Calculated properties

We ran HSE06 on Sc2HfO5 (Cmcm) and found that its computed min. direct gap is 6.677 eV. We ran HSE06+D3 on Se2S (C2) ((010) plane strained biaxially by +0.5%) and found that its computed min. direct gap is 2.816 eV.